{"formula": "ZrTiTa₂Si₂", "sg": "Amm2", "case": "9 GPa", "xc": "PET-MAD-S 1.6 (machine-learned potential)", "volume [Å³/atom]": 15.8}